DFT results

tungsten trioxide (WO₃) [P4/nmm], neutral vacancy on the O sublattice (next to 1 W), 32-atom supercell | r²SCAN+rVV10 (remark: doubtful) | net spin magnetic moment per cell: 0.441 Bohr magnetons | highest spin magnetic moment among all atomic sites: 0.133 Bohr magnetons
ordered Ge₁.₅Si₁.₅N₄ [R3], C-on-N substitution (next to 3 Ge), site fraction 1/16 | GGA-PBE | net spin magnetic moment per cell: 1 Bohr magnetons | highest spin magnetic moment among all atomic sites: 0.415 Bohr magnetons
LaYNb₂O₈ [C2], Mo-on-Nb substitution (site 2 of 2), site fraction 1/4 | GGA-PBEsol | net spin magnetic moment per cell: 1 Bohr magnetons | highest spin magnetic moment among all atomic sites: 0.734 Bohr magnetons
SnZrS₂Se₂ [P3m1], Nb-on-Sn substitution, site fraction 1/4 | rVV10 (remark: doubtful: the moment doesn't fit the electron count, so bands are partly filled on this k-mesh) | net spin magnetic moment per cell: 0.556 Bohr magnetons | highest spin magnetic moment among all atomic sites: 0.139 Bohr magnetons
Ga8Se5S3 [P3m1], Si substituting for Ga (site 5 of 8), 12.5% Si | PBE+D4 (remark: doubtful) | net spin magnetic moment per cell: 0.362 Bohr magnetons | highest spin magnetic moment among all atomic sites: 0.166 Bohr magnetons
ordered Mg₀.₅Zn₀.₅O [P3m1], Mn-on-Zn substitution, site fraction 1/9 | GGA-PBE | net spin magnetic moment per cell: 5.001 Bohr magnetons | highest spin magnetic moment among all atomic sites: 4.341 Bohr magnetons
LaLuTa2O8 [C2], neutral La-on-Ta antisite (site 1 of 2), 24-atom cell | GGA-PBE | net spin magnetic moment per cell: 2 Bohr magnetons | highest spin magnetic moment among all atomic sites: 0.509 Bohr magnetons
Ga₂S₂Te [I4₁md], Sn-on-Ga substitution, site fraction 1/12 | DFT-LDA | net spin magnetic moment per cell: 0.985 Bohr magnetons | highest spin magnetic moment among all atomic sites: 0.379 Bohr magnetons
geikielite (magnesium titanate) [R-3], N-on-O substitution, 16.7% N-doped | r²SCAN | net spin magnetic moment per cell: 1 Bohr magnetons | highest spin magnetic moment among all atomic sites: 0.571 Bohr magnetons
ordered Sc₀.₆₂₅Al₀.₃₇₅N [P-6m2], neutral vacancy on the N sublattice (site 2 of 5), 48-atom supercell | DFT-LDA (remark: doubtful) | net spin magnetic moment per cell: 0.249 Bohr magnetons | highest spin magnetic moment among all atomic sites: 0.014 Bohr magnetons
Mg3ZnTe4 [P-43m], Cl substituting for Te, 1 in 16 | PBE0 (remark: doubtful) | net spin magnetic moment per cell: 1 Bohr magnetons
ZnSiN2 [P3m1], Ag substituting for Zn, 25% Ag | GGA-PBE (remark: doubtful) | net spin magnetic moment per cell: 0.999 Bohr magnetons | highest spin magnetic moment among all atomic sites: 0.281 Bohr magnetons